## SnGe4Se2Te3 (010) (#8), 4.1 Å film
PBEsol results
ionization potential: 4.62 eV